At the DFT-HSE06 level, the (110) AuSb surface (Fm-3m) (4.0 Å slab) shows an average DOS within approximately ±0.2 eV of the Fermi level of 0.629 states/eV per atom.

At the DD-RSH-CAM level, a neutral tellurium interstitial (Teᵢ) in Cd₃SSeTe (Pm) (24-atom simulation cell) shows a calculated widest band gap in the vicinity of the Fermi level of 1.523 eV and a calculated HOMO-LUMO gap of 1.523 eV.